First-principles data

| formula | symmetry | system | method | remark | heat of solution from its element [eV] |
|---|---|---|---|---|---|
| Co2Ge | No. 62 | Ga at infinite dilution | r2SCAN meta-GGA | it replaces Ge; with a chemical potential of -0.21 eV for the replaced atom | -0.17 |
| AlB2-type YB2 | - | Cu at infinite dilution | r2SCAN meta-GGA | it replaces B; with a chemical potential of -0.94 eV for the replaced atom | 1.15 |